| compound | case | theory | remark | result |
|---|---|---|---|---|
| cubic YH2(111)/rhombohedral BaTiF6(11-20) junction | - | r2SCAN+rVV10 | this method failed a lab check: work of separation | ideal work of separation 0.92 J m-2 |
| LaPd3/AlN(000-1) interface | - | DFT-r2SCAN | - | areal energy density of the interface 1.70 J m-2 |
| Pm-3m Ni3Si(111) on C2/c Ta2O5(100) | - | r2SCAN+rVV10 with HSE06 band edges | this method failed a lab check: a barrier's change between two metals on one substrate | barrier height ΦBn 0.71 eV; barrier height ΦBp 3.98 eV |
| ScAg4/InGaAs2(110) interface | - | r2SCAN with HSE06 band edges | this method failed its lab check | barrier height ΦBn -0.44 eV; barrier height ΦBp 0.96 eV |
| trigonal Sc2C(01-11)/monoclinic HfO2(11-1) junction | - | r2SCAN+rVV10 | this method failed a lab check: work of separation | ideal work of separation 2.28 J m-2 |
| Ga(010)–MgF2(100) interface | - | r2SCAN+rVV10 | - | interface distance d_int 2.57 angstrom |
| Ni3Au/a-HfO2 stack | - | DFT-r2SCAN | a learned potential made the glass; this method failed a lab check: effective work function on HfO₂ | EWF 4.414 eV |
| Si0.75Ge0.25/Si(001) heterostructure with an interfacial Ge or Si atom replaced by As | 1.69×10¹⁴ per cm² | DFT-HSE06 | the alloy is an ordered stand-in | segregation energy relative to bulk silicon -0.01 eV; E_seg (relative to bulk Si0.75Ge0.25) 0.02 eV; ΔE for impurity transfer (bulk Si → bulk Si0.75Ge0.25) -0.03 eV |
| γ′-Cu3Al(100)/orthorhombic SrCaSi(100) junction | - | r2SCAN+rVV10 | - | smallest cross-interface atomic separation 2.68 angstrom; dipole potential step across the interface 2.73 eV |
| CoSi2/AlN(0001) interface | - | r2SCAN with HSE06 band edges | this method failed its lab check | barrier height ΦBn 2.62 eV; barrier height ΦBp 2.99 eV |
| hexagonal LaCu2(10-10) contact on cubic TiPtGe(110) | - | r2SCAN+rVV10 with HSE06 band edges | this method failed a lab check: a barrier's change between two metals on one substrate | barrier height ΦBn 0.95 eV; barrier height ΦBp 0.55 eV |
| β-Mn-type Mo3Al2C(110)/pyrochlore Gd2Ti2O7(110) junction | - | r2SCAN+rVV10 | this method failed a lab check: work of separation | ideal work of separation 1.58 J m-2 |
| Bi(0001)–LaOBr(001) interface | - | r2SCAN+rVV10 with HSE06 band edges | - | barrier height ΦBn 1.79 eV |
| cubic LaMg2(111)/hexagonal MoSe2(0001) junction | - | r2SCAN+rVV10 | this method failed a lab check: work of separation | ideal work of separation 0.99 J m-2 |
| orthorhombic Ag2O3(110)/tetragonal AgYTe2(101) junction | - | r2SCAN+rVV10 | - | ideal work of separation 3.80 J m-2; smallest cross-interface atomic separation 1.89 angstrom; dipole potential step across the interface 1.34 eV |
| TiO2(100) (P42/mnm)/rhombohedral LiCoO2(0001) junction | - | r2SCAN+rVV10 | - | ideal work of separation 0.68 J m-2; smallest cross-interface atomic separation 1.92 angstrom; dipole potential step across the interface 3.00 eV |
| Pmmn Ag3Sn(100) on R3m InSe(0001) | - | r2SCAN+rVV10 with HSE06 band edges | this method failed a lab check: a barrier's change between two metals on one substrate | barrier height ΦBn -0.15 eV; barrier height ΦBp 1.27 eV |
| cubic CoSi2(110)/monoclinic VS4(010) junction | - | r2SCAN+rVV10 | this method failed a lab check: work of separation | ideal work of separation 1.01 J m-2 |
| CsCl-type NdZn(100)/rhombohedral KBrO3(11-20) junction | - | r2SCAN+rVV10 | - | smallest cross-interface atomic separation 1.93 angstrom; dipole potential step across the interface -0.87 eV |
| α-Th(110) contact on zinc-blende ZnTe(110) | - | r2SCAN+rVV10 with HSE06 band edges | this method failed a lab check: a barrier's change between two metals on one substrate | barrier height ΦBn 0.98 eV; barrier height ΦBp 1.05 eV |
| amorphous In2Si2O7 on GaSb | - | DFT-r2SCAN | a learned potential made the glass; this method failed its lab check | density ρ of the insulating film 4.184 g/cm^3; optical permittivity of the dielectric 2.917 |
| anti-ThCr2Si2-type Gd2BiO2(001) contact on cubic CoAl2O4(100) | - | r2SCAN+rVV10 with HSE06 band edges | this method failed a lab check: a barrier's change between two metals on one substrate; 4f levels left out | barrier height ΦBn 2.84 eV; barrier height ΦBp 2.25 eV |
| TiB2/α-Ga2O3(0001) interface | - | DFT-r2SCAN | - | areal energy density of the interface -1.69 J m-2 |
| Fe(110) on MoN(10−10) (δ-MoN structure) | - | r2SCAN+rVV10 | - | ideal work of separation 3.57 J m-2; effective work of adhesion min(W_sep, 2γ_metal) 3.57 J m-2; wetting angle θ 75 °; interface distance d_int 1.64 angstrom |